We ran binary-encounter-Bethe (BEB) theory on Hartree-Fock orbitals with an ωB97M-V threshold on gaseous HfCp(NH2)2 (name: diamido(cyclopentadienyl)hafnium) (remark: not checked against measurements; Hartree-Fock's electronic state may differ from DFT's) and found that its Maxwellian electron-impact ionization rate coefficient at Te = 2 eV is 2e-15 m³/s, its Maxwellian electron-impact ionization rate coefficient at Te = 3 eV is 9.2e-15 m³/s, its Maxwellian electron-impact ionization rate coefficient at Te = 5 eV is 4.1e-14 m³/s and its Maxwellian electron-impact ionization rate coefficient at Te = 10 eV is 1.7e-13 m³/s.
When gaseous IrCp(NCMe) (name: (acetonitrile)(cyclopentadienyl)iridium) is calculated with binary-encounter-Bethe (BEB) theory on Hartree-Fock orbitals with an ωB97M-V threshold (remark: not checked against measurements; Hartree-Fock's electronic state may differ from DFT's), the Maxwellian electron-impact ionization rate coefficient at Te = 2 eV is 3.2e-15 m³/s, the Maxwellian electron-impact ionization rate coefficient at Te = 3 eV is 1.3e-14 m³/s, the Maxwellian electron-impact ionization rate coefficient at Te = 5 eV is 5.5e-14 m³/s and the Maxwellian electron-impact ionization rate coefficient at Te = 10 eV is 2.1e-13 m³/s.
We ran binary-encounter-Bethe (BEB) theory on Hartree-Fock orbitals with an ωB97M-V threshold on gaseous ZnMe(iPr) (name: isopropyl(methyl)zinc) (remark: not checked against measurements) and found that its Maxwellian electron-impact ionization rate coefficient at Te = 2 eV is 4.1e-16 m³/s, its Maxwellian electron-impact ionization rate coefficient at Te = 3 eV is 3e-15 m³/s, its Maxwellian electron-impact ionization rate coefficient at Te = 5 eV is 1.9e-14 m³/s and its Maxwellian electron-impact ionization rate coefficient at Te = 10 eV is 9.8e-14 m³/s.
We ran binary-encounter-Bethe (BEB) theory on Hartree-Fock orbitals with an ωB97M-V threshold on gaseous Co(MeCp)2 (name: bis(methylcyclopentadienyl)cobalt) (remark: not checked against measurements; its ionization threshold is unsure; Hartree-Fock's electronic state may differ from DFT's) and found that its Maxwellian electron-impact ionization rate coefficient at Te = 2 eV is 1.8e-15 m³/s, its Maxwellian electron-impact ionization rate coefficient at Te = 3 eV is 9e-15 m³/s, its Maxwellian electron-impact ionization rate coefficient at Te = 5 eV is 4.4e-14 m³/s and its Maxwellian electron-impact ionization rate coefficient at Te = 10 eV is 2e-13 m³/s.
We ran binary-encounter-Bethe (BEB) theory on Hartree-Fock orbitals with an ωB97M-V threshold on gaseous Ge(OEt) (name: ethoxogermanium) (remark: not checked against measurements) and found that its Maxwellian electron-impact ionization rate coefficient at Te = 2 eV is 9.6e-16 m³/s, its Maxwellian electron-impact ionization rate coefficient at Te = 3 eV is 4.5e-15 m³/s, its Maxwellian electron-impact ionization rate coefficient at Te = 5 eV is 2e-14 m³/s and its Maxwellian electron-impact ionization rate coefficient at Te = 10 eV is 8.3e-14 m³/s.
When gaseous Ti(NMe2)3 (name: tris(dimethylamido)titanium) is calculated with binary-encounter-Bethe (BEB) theory on Hartree-Fock orbitals with an ωB97M-V threshold (remark: not checked against measurements; Hartree-Fock's electronic state may differ from DFT's), the Maxwellian electron-impact ionization rate coefficient at Te = 2 eV is 1.4e-15 m³/s, the Maxwellian electron-impact ionization rate coefficient at Te = 3 eV is 7.6e-15 m³/s, the Maxwellian electron-impact ionization rate coefficient at Te = 5 eV is 4e-14 m³/s and the Maxwellian electron-impact ionization rate coefficient at Te = 10 eV is 1.9e-13 m³/s.
We ran binary-encounter-Bethe (BEB) theory on Hartree-Fock orbitals with an ωB97M-V threshold on gaseous AlHF2 (name: difluorohydridoaluminium) (remark: not checked against measurements) and found that its Maxwellian electron-impact ionization rate coefficient at Te = 2 eV is 2.1e-17 m³/s, its Maxwellian electron-impact ionization rate coefficient at Te = 3 eV is 3e-16 m³/s, its Maxwellian electron-impact ionization rate coefficient at Te = 5 eV is 3e-15 m³/s and its Maxwellian electron-impact ionization rate coefficient at Te = 10 eV is 2.2e-14 m³/s.
We ran binary-encounter-Bethe (BEB) theory on Hartree-Fock orbitals with an ωB97M-V threshold on gaseous BeCl (name: beryllium monochloride) (remark: not checked against measurements) and found that its Maxwellian electron-impact ionization rate coefficient at Te = 2 eV is 2.7e-16 m³/s, its Maxwellian electron-impact ionization rate coefficient at Te = 3 eV is 1.8e-15 m³/s, its Maxwellian electron-impact ionization rate coefficient at Te = 5 eV is 9.9e-15 m³/s and its Maxwellian electron-impact ionization rate coefficient at Te = 10 eV is 4.4e-14 m³/s.
We ran binary-encounter-Bethe (BEB) theory on Hartree-Fock orbitals with an ωB97M-V threshold on gaseous Ge(allyl)Me3 (name: (allyl)trimethylgermane) (remark: not checked against measurements) and found that its Maxwellian electron-impact ionization rate coefficient at Te = 2 eV is 5.1e-16 m³/s, its Maxwellian electron-impact ionization rate coefficient at Te = 3 eV is 3.9e-15 m³/s, its Maxwellian electron-impact ionization rate coefficient at Te = 5 eV is 2.5e-14 m³/s and its Maxwellian electron-impact ionization rate coefficient at Te = 10 eV is 1.3e-13 m³/s.
We ran binary-encounter-Bethe (BEB) theory on Hartree-Fock orbitals with an ωB97M-V threshold on gaseous Hf(NMe2)2(OH)2 (name: bis(dimethylamido)dihydroxohafnium) (remark: not checked against measurements; Hartree-Fock's electronic state may differ from DFT's) and found that its Maxwellian electron-impact ionization rate coefficient at Te = 2 eV is 7.5e-16 m³/s, its Maxwellian electron-impact ionization rate coefficient at Te = 3 eV is 4.9e-15 m³/s, its Maxwellian electron-impact ionization rate coefficient at Te = 5 eV is 2.9e-14 m³/s and its Maxwellian electron-impact ionization rate coefficient at Te = 10 eV is 1.5e-13 m³/s.
When gaseous TiOF2 (name: difluorooxotitanium) is calculated with binary-encounter-Bethe (BEB) theory on Hartree-Fock orbitals with an ωB97M-V threshold (remark: not checked against measurements; its ionization threshold is unsure; Hartree-Fock's electronic state may differ from DFT's), the Maxwellian electron-impact ionization rate coefficient at Te = 2 eV is 2.9e-17 m³/s, the Maxwellian electron-impact ionization rate coefficient at Te = 3 eV is 3.9e-16 m³/s, the Maxwellian electron-impact ionization rate coefficient at Te = 5 eV is 3.8e-15 m³/s and the Maxwellian electron-impact ionization rate coefficient at Te = 10 eV is 2.8e-14 m³/s.
When gaseous NO (name: nitric oxide) is calculated with binary-encounter-Bethe (BEB) theory on Hartree-Fock orbitals with an ωB97M-V threshold (remark: not checked against measurements), the Maxwellian electron-impact ionization rate coefficient at Te = 2 eV is 3.9e-17 m³/s, the Maxwellian electron-impact ionization rate coefficient at Te = 3 eV is 3e-16 m³/s, the Maxwellian electron-impact ionization rate coefficient at Te = 5 eV is 2.1e-15 m³/s and the Maxwellian electron-impact ionization rate coefficient at Te = 10 eV is 1.3e-14 m³/s.